Computed values

Q: What does DFT (r2SCAN) give for BGe6Ta10 (space group P-31m)?
A: The bare intraband plasma frequency ħω_p is 3.18 eV, the energy of the lowest plasmon mode is 20.82 eV, the fraction of incident sunlight absorbed by an opaque specimen is 43 %, the T_lum (film thickness 10 nm) is 21 %, the hyperbolic bandwidth is 0.00 eV and the interband ε2 averaged over 800–2500 nm is 43.

Q: What does DFT (r2SCAN) give for Au4Ba2Ge3Sn (space group P-4m2)?
A: The bare intraband plasma frequency ħω_p is 4.64 eV, the smallest principal value of unscreened ħω_p is 3.55 eV, the energy of the lowest plasmon mode is 11.70 eV, the quasi-static Q_LSPR (−ε1/ε2) at 633 nm is 0.27, the fraction of incident sunlight absorbed by an opaque specimen is 40 % and the T_lum (film thickness 10 nm) is 34 %.

Task: estimate the DFT (r2SCAN) result for BNb2 (space group I4/mcm).
Answer: bare intraband plasma frequency ħω_p 4.54 eV, smallest principal value of unscreened ħω_p 4.07 eV, energy of the lowest plasmon mode 21.67 eV, fraction of incident sunlight absorbed by an opaque specimen 40 %, T_lum (film thickness 10 nm) 16 % and hyperbolic bandwidth 0.00 eV

Q: What does DFT (r2SCAN) give for Pt8V (space group I4/mmm)?
A: The bare intraband plasma frequency ħω_p is 5.39 eV, the smallest principal value of unscreened ħω_p is 5.30 eV, the quasi-static Q_LSPR (−ε1/ε2) at 633 nm is 0.85, the fraction of incident sunlight absorbed by an opaque specimen is 24 %, the T_lum (film thickness 10 nm) is 12 % and the hyperbolic bandwidth is 0.00 eV.

Q: What does DFT (r2SCAN) give for Al3Ga4Sr (space group P4/mmm)?
A: The bare intraband plasma frequency ħω_p is 6.03 eV, the smallest principal value of unscreened ħω_p is 2.79 eV, the energy of the lowest plasmon mode is 13.21 eV, the quasi-static Q_LSPR (−ε1/ε2) at 633 nm is 0.26, the fraction of incident sunlight absorbed by an opaque specimen is 30 % and the T_lum (film thickness 10 nm) is 17 %.

Task: estimate the DFT (r2SCAN) result for CuInN2Ti4 (space group P-6m2).
Answer: bare intraband plasma frequency ħω_p 3.10 eV, smallest principal value of unscreened ħω_p 2.22 eV, energy of the lowest plasmon mode 14.79 eV, fraction of incident sunlight absorbed by an opaque specimen 45 %, T_lum (film thickness 10 nm) 23 % and hyperbolic bandwidth 0.00 eV

Task: estimate the DFT (r2SCAN) result for Au3BiSr2 (space group Fmmm).
Answer: bare intraband plasma frequency ħω_p 3.09 eV, smallest principal value of unscreened ħω_p 0.77 eV, energy of the lowest plasmon mode 8.97 eV, quasi-static Q_LSPR (−ε1/ε2) at 633 nm 0.26, fraction of incident sunlight absorbed by an opaque specimen 50 % and T_lum (film thickness 10 nm) 38 %

Q: What does DFT (r2SCAN) give for Mo2V3W3 (space group Immm)?
A: The bare intraband plasma frequency ħω_p is 6.74 eV, the smallest principal value of unscreened ħω_p is 5.80 eV, the energy of the lowest plasmon mode is 12.19 eV, the quasi-static Q_LSPR (−ε1/ε2) at 633 nm is 0.08, the fraction of incident sunlight absorbed by an opaque specimen is 35 % and the T_lum (film thickness 10 nm) is 17 %.

Task: estimate the DFT (r2SCAN) result for MgZr4 (space group I4/m).
Answer: bare intraband plasma frequency ħω_p 2.96 eV, smallest principal value of unscreened ħω_p 2.87 eV, energy of the lowest plasmon mode 15.30 eV, quasi-static Q_LSPR (−ε1/ε2) at 633 nm 0.30, fraction of incident sunlight absorbed by an opaque specimen 37 % and T_lum (film thickness 10 nm) 23 %

Q: What does DFT (r2SCAN) give for CCrHf (space group P-62m)?
A: The bare intraband plasma frequency ħω_p is 2.32 eV, the smallest principal value of unscreened ħω_p is 1.66 eV, the energy of the lowest plasmon mode is 21.84 eV, the fraction of incident sunlight absorbed by an opaque specimen is 48 %, the T_lum (film thickness 10 nm) is 18 % and the hyperbolic bandwidth is 0.00 eV.

Q: What does DFT (r2SCAN) give for BaPd2SnAs (space group I4/mmm)?
A: The bare intraband plasma frequency ħω_p is 4.38 eV, the smallest principal value of unscreened ħω_p is 3.05 eV, the energy of the lowest plasmon mode is 12.39 eV, the quasi-static Q_LSPR (−ε1/ε2) at 633 nm is 0.25, the fraction of incident sunlight absorbed by an opaque specimen is 44 % and the T_lum (film thickness 10 nm) is 40 %.

Task: estimate the DFT (r2SCAN) result for HP-LaPdSn.
Answer: bare intraband plasma frequency ħω_p 2.10 eV, smallest principal value of unscreened ħω_p 1.67 eV, energy of the lowest plasmon mode 12.97 eV, fraction of incident sunlight absorbed by an opaque specimen 46 %, T_lum (film thickness 10 nm) 24 % and hyperbolic bandwidth 0.00 eV